Pd8Si3Ge (space group I4mm) by r2SCAN → mass per unit volume 9.414 g/cm^3, average nearest-neighbor distance 2.369 Å, lattice constant a 5.329 Å, cell parameter along the c axis 12.53 Å, mean Si–neighbor distance (9 nearest neighbors) 2.578 Å, mean Ge–neighbor distance (9 nearest neighbors) 2.609 Å
trigonal SbSBr (space group P3m1, trigonal) by PBEsol+D3(BJ) → theoretical smallest valence-to-conduction band gap at the same k-point 1.385 eV; vs measured: SbSBr (Pnma): band gap 2.2 eV (single crystal, photoconductivity spectrum)
orthorhombic TiIr2 (space group Cmmm, orthorhombic) by HISS → theoretical bandgap 0.00 eV
rhombohedral ScZnAsO (space group R-3m, rhombohedral) by BLYP → orientationally averaged effective hole mass (harmonic average) 0.316 mₑ